r2SCAN+rVV10 gives the reaction S-S + NH3 → S-NH2 + H-S of one molecule with one S-S bond in amorphous GeS2 (at one 2.06 Å bond picked as typical, with the attacked S bonded to 1 S and 1 Ge, and the leaving S to 1 S and 1 Ge at an angle of 94° to the bond) (remark: a learned potential made the glass; other bonds change too; includes a lasting rearrangement of the glass) a zero-point correction ΔE_ZPE for the intact molecule adjacent to the bond before reaction (vs. isolated molecule and pristine glass) of 0.12 eV.
r2SCAN meta-GGA predicts that an O atom (bonded to 1 In, 1 Ga and 1 Zn; 3.85 Å from the defect) at interstitial H (charge -1; as a hydroxyl; nearest metals Ga at 2.4 Å, Zn at 2.6 Å, In at 3.0 Å, Ga at 3.1 Å and Ga at 3.5 Å) in amorphous oxide with a metal composition of In:Ga:Zn = 1:2:1 (remark: such values missed their lab check; a learned potential made the glass; it may ionize in a larger cell; metals trap two of the electrons, and in HSE06 such forms are almost never as stable as charge +1) has a ¹⁷O quadrupole coupling C_Q (eQV_zz/h) of 5.38 MHz and an asymmetry parameter η of the electric field gradient tensor of 0.59.
r2SCAN meta-GGA gives an O atom (bonded to 2 Ga and 1 Zn; to 2 Ga and 2 Zn without the defect; 2.63 Å from the defect) at an O vacancy (charge +2; the missing O was bonded to 2 In and 1 Ga; nearest metals In at 2.0 Å, Ga at 2.1 Å, In at 2.7 Å, Zn at 3.1 Å and Ga at 3.1 Å) in amorphous oxide with a metal composition of In:Ga:Zn = 4:1:1 (remark: not checked against measurements; a learned potential made the glass; without the cell's charged background, about 0.2 eV higher per unit of positive charge; with the core hole its sign may differ) an initial-state O 1s binding energy relative to the average for oxygen in the defect-free film of -0.06 eV and a ΔEB(O 1s, initial state) with respect to the same site in the defect-free cell of 0.14 eV.
r2SCAN+rVV10 with HSE06 band edges gives a magnesium dopant on an antimony site (Mg_{Sb}) in orthorhombic antimony triselenide (Wyckoff 4c, CN = 6 (Se), d_avg = 2.95 Å, μi = μi(elemental phase)) (remark: not checked against measurements) a formation energy (EF = Eg/2) of -1.78 eV and a most stable charge state with the Fermi level at midgap of -1 e.